- CaK₂Se₂ (P-3m1), +1.6% equibiaxial strain in (10-10), other strain components zero: GLLB-SC theoretical Eg^dir 4.759 eV
- PdNi2In (P4/mmm): DFT-r2SCAN atomic volume 13.9 Å³/atom
- La3Cu2Zn4 (C2/m), +3.6% shear strain between [100] and [010]: DFT-HSE06 N(E) within ~0.2 eV of EF 0.668 states/eV per atom, strain energy 1.552 meV atom⁻¹, tangential stress 0.653 GPa
- C14H24Si2 (C2/m): HSE06+D3 theoretical band gap Eg 5.74 eV
- Be₃HgZn₃Te₇ (R3m): DFT-HSE06 theoretical Eg^dir 1.829 eV
- Ba2Ge2AsP3 (C2): DFT-HSE06 shortest bond length from P to its first coordination sphere 2.321 Å, longest P bond length in the first coordination shell 2.338 Å
- ZnBr2, sheet: DFT-r2SCAN IP 7.39 eV
- SnSO₃ (P2₁/m), at the lattice parameters of PbSO₃: TPSS harmonic mean of the directional hole effective masses 1.280 mₑ
- Ga₄N₃P (Cm): DFT-r2SCAN ΔHf -0.41 eV per atom
- Pt4Mn3Fe (I4/mmm): DFT-r2SCAN (remark: not the ground state) lowest q = 0 optical phonon frequency ν_opt (minus sign if imaginary) 18.17 cm⁻¹
- FeGaO₄ (I4₁md), -0.8% biaxial strain parallel to (001): DFT-r2SCAN total magnetic moment per atom 0.00 μ_B/atom
- LiLa₂CuO₂S₂ (P-4m2): DFT-HSE06 effective mass of electrons 0.56 mₑ
- CaTiIrAl (P4/nmm): DFT-HSE06 (remark: doubtful: the average over energy may be far from the value at the Fermi level itself, and can even change the other way) N(E) within ~0.2 eV of EF 0.076 states/eV per atom
- Sb2SSeTe (C2/m): rev-vdW-DF2 shortest bond length from Te to its first coordination sphere 2.975 Å, longest Te bond length in the first coordination shell 3.010 Å
- La₂MgN₃ (Immm): DFT-PBEsol ΔHf -0.93 eV per atom
- ZrV₂N (Cmmm), external pressure of 15 GPa: DFT-PBEsol atomic volume 12.2 Å³/atom